## tetragonal Br2Cl4Cs2Sn (space group I4/mmm, no. 139)
RS-DDH results
calculated band gap: 5.03 eV

## orthorhombic Si6Ti2W (space group C222, no. 21)
rVV10 results
calculated band gap: 0.00 eV

## TaAs (space group I41md), +1.5% uniaxial strain along [001], other dimensions held
HISS results
calculated band gap: 0.00 eV

## orthorhombic ordered Sn0.5Si0.5O2 (space group Cmmm, no. 65), -4.5% biaxial strain in the (001) plane
DD-r2SCANH results
calculated band gap: 6.29 eV

## tetragonal Au2PdZn (space group I-4m2, no. 119), on the lattice of NiAu2Zn
HSE06 results
calculated band gap: 0.00 eV

## orthorhombic ordered NaIn0.5Ga0.5H2 (space group Amm2, no. 38)
HISS results
calculated band gap: 1.71 eV

## CoNi3Cu2Sn2 (space group Fmmm), at 6 GPa
r2SCAN+SOC results
calculated band gap: 0.00 eV

## Ba3AlO4F (space group I4/mcm)
PBEsol results
calculated band gap: 4.00 eV

## Ni4Sn5Ge3 (space group P-43m), +2.4% uniaxial strain along [001], other dimensions held
HISS results
calculated band gap: 0.00 eV

## monoclinic HfSeTe (space group C2/m, no. 12), at 4 GPa
HSEsol results
calculated band gap: 0.00 eV

## rhombohedral AlCdF6 (space group R-3, no. 148)
HSE12s results
calculated band gap: 0.00 eV

## CsAuF6 (space group R-3), -3% biaxial strain in the (10-10) plane
SOGGA11-X results
calculated band gap: 7.02 eV

## hexagonal FrLuO2 (space group P63/mmc, no. 194)
HSE06 results
calculated band gap: 3.80 eV

## monoclinic BrF2IPdRb2 (space group Pm, no. 6)
HSE06 results
calculated band gap: 1.90 eV

## monoclinic ordered Mg0.5Cd0.5S0.25Te0.75 (space group Cm, no. 8), -3.6% biaxial strain in the (001) plane
r²SCAN results
calculated band gap: 1.63 eV

## tetragonal GeIn2N4Zn (space group I-42m, no. 121)
HISS results
calculated band gap: 2.45 eV